[PET-OMat-S (machine-learned potential)] SiGe5N8 (space group Pm, No. 6), biaxially strained by -0.8% in the (001) plane: energy difference ΔE with respect to the unstrained lattice = 1.804 meV atom⁻¹, avg. in-plane stress (+ = tension) = -2.929 GPa
[PET-MAD-S 1.6 (machine-learned potential)] Ga3Al3N5P (space group P3m1, No. 156), +1% [1-100] uniaxial strain: energy difference ΔE with respect to the unstrained lattice = 0.832 meV atom⁻¹, longitudinal stress in uniaxial tension (+) or compression (−) = 2.197 GPa
[GGA-PBE] Ga6N5P (space group Cm, No. 8), biaxially strained by +1% in the (001) plane: energy difference ΔE with respect to the unstrained lattice = 2.167 meV atom⁻¹, avg. in-plane stress (+ = tension) = 2.695 GPa
[PET-OMat-S (machine-learned potential)] A15 Nb3Sb, biaxially strained by +1% in the (111) plane: energy difference ΔE with respect to the unstrained lattice = 2.114 meV atom⁻¹, avg. in-plane stress (+ = tension) = 1.835 GPa
[GGA-PBE] Ga2SeS, sheet, +0.5% biaxial strain in its plane: energy difference ΔE with respect to the unstrained lattice = 0.367 meV atom⁻¹, average in-plane stress (tensile positive) = 0.451 N/m
[PET-MAD-S 1.6+D3(BJ) (machine-learned potential)] In3GaN4 (space group Pm, No. 6), under biaxial strain of +2% in the (010) plane, other dimensions fixed: energy difference ΔE with respect to the unstrained lattice = 12.13 meV atom⁻¹, avg. in-plane stress (+ = tension) = 6.544 GPa
[SevenNet-l3i5 (machine-learned potential)] Ag2BrI (space group C2/m, No. 12), +2.4% [010]/[100] shear strain: energy difference ΔE with respect to the unstrained lattice = 0.278 meV atom⁻¹, shearing stress = 0.137 GPa
[MACE-MPA-0 (machine-learned potential)] TiSSe, free-standing 2D crystal, +2.4% in-plane uniaxial strain perpendicular to the shortest lattice vector: energy difference ΔE with respect to the unstrained lattice = 4.499 meV atom⁻¹, 2D uniaxial stress σ (positive in tension) = 1.667 N/m
[rigid-ion Morse (force field)] MgZnO2 (space group P-4m2, No. 115), +1.5% [100]/[001] shear strain: energy difference ΔE with respect to the unstrained lattice = 0.523 meV atom⁻¹, shearing stress = 0.940 GPa
[PET-OMat-S (machine-learned potential)] Mg2CdZn3O6 (space group Pmmm, No. 47), under biaxial strain of +1.6% in the (001) plane, other dimensions fixed: energy difference ΔE with respect to the unstrained lattice = 5.858 meV atom⁻¹, avg. in-plane stress (+ = tension) = 5.265 GPa
[MACE-MPA-0 (machine-learned potential)] Fe3Co2Ni7 (space group Amm2, No. 38), +2% [001] uniaxial strain: energy difference ΔE with respect to the unstrained lattice = 3.323 meV atom⁻¹, longitudinal stress in uniaxial tension (+) or compression (−) = 4.611 GPa
[PET-OMat-S (machine-learned potential)] CdZnS2 (space group P3m1), +1% biaxial strain in the (0001) plane: energy difference ΔE with respect to the unstrained lattice = 1.511 meV atom⁻¹, avg. in-plane stress (+ = tension) = 1.032 GPa
[r²SCAN] In2GeSiO7 (space group Cm), +3% biaxial strain in the (001) plane: energy difference ΔE with respect to the unstrained lattice = 11.99 meV atom⁻¹, avg. in-plane stress (+ = tension) = 5.355 GPa
[PET-OMAD-S (machine-learned potential)] tetragonal perovskite barium titanium oxide, biaxially strained by +1.2% in the (110) plane: energy difference ΔE with respect to the unstrained lattice = 2.900 meV atom⁻¹, avg. in-plane stress (+ = tension) = 2.982 GPa
[PET-OMat-S (machine-learned potential)] Ti3PtSi4 (space group Pm, No. 6), +1% [010] uniaxial strain: energy difference ΔE with respect to the unstrained lattice = 0.630 meV atom⁻¹, longitudinal stress in uniaxial tension (+) or compression (−) = 1.104 GPa
[MACE-MPA-0 (machine-learned potential)] TiCo2Ni (space group P4/mmm, No. 123), under biaxial strain of +1.6% in the (100) plane, other dimensions fixed: energy difference ΔE with respect to the unstrained lattice = 8.682 meV atom⁻¹, avg. in-plane stress (+ = tension) = 7.055 GPa
[GGA-PBEsol] Mo2SSe3, free-standing 2D crystal, uniaxial strain of +0.8% parallel to the shortest primitive vector: energy difference ΔE with respect to the unstrained lattice = 0.624 meV atom⁻¹, 2D uniaxial stress σ (positive in tension) = 0.917 N/m
[GGA-PBE] rutile SnO2 (space group P42/mnm), +3% uniaxial strain along [001], other dimensions held: energy difference ΔE with respect to the unstrained lattice = 12.34 meV atom⁻¹, longitudinal stress in uniaxial tension (+) or compression (−) = 10.50 GPa
[MACE-MPA-0 (machine-learned potential)] HfZr2GeO8 (space group I-4, No. 82), biaxially strained by -0.5% in the (001) plane: energy difference ΔE with respect to the unstrained lattice = 0.801 meV atom⁻¹, avg. in-plane stress (+ = tension) = -2.282 GPa
[GGA-PBEsol] Si5C3Ge2 (space group I-4m2), -0.8% biaxial strain in the (001) plane (remark: doubtful): energy difference ΔE with respect to the unstrained lattice = 1.012 meV atom⁻¹
[DFT-LDA] HfSiC2 (space group R3m, No. 160), +2.25% [11-20]/[1-100] shear strain: energy difference ΔE with respect to the unstrained lattice = 2.034 meV atom⁻¹, shearing stress = 2.271 GPa
[Stillinger-Weber (force field)] cadmium telluride, biaxially strained by -0.75% in the (001) plane: energy difference ΔE with respect to the unstrained lattice = 0.571 meV atom⁻¹, avg. in-plane stress (+ = tension) = -0.357 GPa
[PET-OMat-S (machine-learned potential)] γ-TiCu (space group P4/nmm), +0.5% biaxial strain in the (100) plane: energy difference ΔE with respect to the unstrained lattice = 0.379 meV atom⁻¹, avg. in-plane stress (+ = tension) = 0.761 GPa
[Stillinger-Weber (force field)] Cd6S3Se2Te (space group P3m1, No. 156), biaxially strained by +1.5% in the (0001) plane: energy difference ΔE with respect to the unstrained lattice = 4.241 meV atom⁻¹, avg. in-plane stress (+ = tension) = 1.626 GPa